DFT results

When K2Si4O9 (triclinic, P-1) is measured, the formation enthalpy is -4315.8 kJ/mol (298 K). According to r²SCAN, K2Si4O9 [P-1] has an E_form of -2.84 eV per atom.

At the r2SCANh level, Ge₂MoN₄ [P6̄m2, No. 187] shows an E_form of -0.34 eV per atom.

At the r2SCAN+rVV10 level, Ac3AgS2 [Cmcm] shows an E_form of -1.61 eV per atom.

According to r²SCAN, CaGe2 [P-3m1] has an E_form of -0.54 eV per atom.

According to r²SCAN, Sr9Lu3ScGa2O18 [P-3] has an E_form of -3.14 eV per atom.

At the r²SCAN level, Nb₇C₆ [R3̄m, No. 166] shows an E_form of -0.64 eV per atom.

At the r²SCAN level, Mn₂GeO₆ [Pmma, No. 51] shows an E_form of -1.94 eV per atom.

According to r2SCAN+rVV10, Ba3ZnGa [Cmcm] has an E_form of -0.26 eV per atom.